DFT results

- MoTiN2 (P-3m1): DFT-PBE mean atomic volume 10 Å³ per atom